Simulation summary

MoSe2, sheet
functional: PBE
E_vac − E_VBM: 5.31 eV

Ba5P4 (Pnma), (001) surface, t_film = 8.4 Å
functional: HSE06
conduction band minimum below the vacuum level: 1.21 eV

CaMg2I6 (C2/m)
functional: PBE+D3(BJ)
lowest zone-center optical phonon frequency (negative if imaginary): 41.83 1/cm

fluorite calcium difluoride, point defect O_{F}, 1 out of 32
functional: PBEsol
net μ_spin per cell: 1 Bohr magnetons